DFT results

bare Ir(111) slab, surface Ir atom (bonded to 9 Ir, and to Ru of the adsorbate; 0.1 Å above the adsorbate-free surface's top heavy atom) beside the adsorbed product of the step RuO4 → RuO3* + O*, coverage 0.98 × 10¹⁴ cm⁻² | r2SCAN+rVV10 (remark: the product may have lower forms) | shortest bond length Ir-Ir: 2.67 Å | longest bond length Ir-Ir: 2.82 Å | bond length Ir-Ru (to the adsorbate): 2.52 Å